Q: What does hybrid DFT (HSE06) give for N_O in low-density a-InGaZnO4 (5.53 g/cm³) (E_F at CBM, vs. ½N2 and ½O2, original O-site coordination: 1 Ga (1.87 Å) + 3 In (2.11, 2.24, 2.42 Å)) (remark: a learned potential made the glass; not checked against measurements, and a related check on crystals missed; one site in one model; includes a lasting rearrangement of the glass)?
A: The formation energy (charge +1) is 5.05 eV.